Calculations on lithium at the hafnium position in o-hafnium(IV) oxide [No. 29] with DFT (r2SCAN) yield a distance from the Li atom to its nearest neighbour, O (charge 0) of 1.89 Å, a displacement of the Li atom from the lattice site (charge 0) of 0.46 Å, a distance from the Li atom to its nearest neighbour, O (charge -1) of 1.93 Å, a displacement of the Li atom from the lattice site (charge -1) of 0.34 Å, a distance from the Li atom to its nearest neighbour, O (charge -3) of 2.00 Å and a displacement of the Li atom from the lattice site (charge -3) of 0.33 Å.